Simulation summary

m-zirconia, vanadium on the zirconium site, -1 charge state, S = 1, near-C1 symmetry
functional: DD-PBE0 on HSE06 geometries
total spin population on the O atoms: 0.09 electrons
total spin population on the V atoms: 1.89 electrons
total spin population on the Zr atoms: 0.02 electrons